Computed values

GaTiSbO6 (space group Pbcn)
functional: r2SCAN+rVV10
net magnetization: 0.00 Bohr magnetons per atom

CeScCdH7 (space group C2/m)
functional: DFT-r2SCAN
remark: the magnetic order is undecided
net magnetization: 0.08 Bohr magnetons per atom

NiNbF8 (space group P2_1)
functional: r2SCAN+U+rVV10
remark: the magnetic order is undecided
net magnetization: 0.10 Bohr magnetons per atom

PtGa2SiS6 (space group P2_1/c)
functional: r2SCAN+rVV10
net magnetization: 0.00 Bohr magnetons per atom

Nb6CrGa3N2 (space group R32)
functional: DFT-r2SCAN
net magnetization: 0.00 Bohr magnetons per atom

ScTi2Mn (space group Cmcm)
functional: DFT-r2SCAN
net magnetization: 0.28 Bohr magnetons per atom

La4NiTi2N7 (space group P4_2/mmc)
functional: DFT-r2SCAN
remark: the magnetic order is undecided
net magnetization: 0.07 Bohr magnetons per atom

U5Co3Ni (space group P3m1)
functional: DFT-r2SCAN
remark: the magnetic order is undecided
net magnetization: 0.52 Bohr magnetons per atom

Y3Cu4 (space group Immm)
functional: DFT-r2SCAN
net magnetization: 0.00 Bohr magnetons per atom

Y2PtO5 (space group Pbcn)
functional: DFT-r2SCAN
net magnetization: 0.00 Bohr magnetons per atom

Pb2InGaTe5 (space group Cm)
functional: r2SCAN+rVV10
net magnetization: 0.00 Bohr magnetons per atom

ZrCoPd2 (space group P42/mmc)
functional: DFT-r2SCAN
net magnetization: 0.41 Bohr magnetons per atom